Within ωB97M-V//r2SCAN+rVV10, the reaction Ru(tmm)(CO)3 → Ru(tmm)(CO)2* + CO (Ru(tmm)(CO)3 = tricarbonyl(trimethylenemethane)ruthenium) at a full inhibitor layer of acetic acid (bound by AcOH + OH* → C2H3O2* + H2O; 3.4 per nm²), less one molecule per cell, on a-SiO2 (4.1 OH/nm²) (1.45 nm² periodic slab model) (remark: not checked against measurements; one patch of a glass that a learned potential made; the slab has a lower form) is found to have a transition-state energy relative to the separated reactants of 0.99 eV, an activation energy from the adsorbed state of 1.68 eV, a transition-state destabilization by the inhibitor (positive if raised), inhibited minus uninhibited surface at their respective best sites of 0.15 eV, a reaction energy with the products still adsorbed, referenced to the separated reactants of 0.67 eV and a reaction energy including product desorption, relative to the separated reactants of 0.96 eV.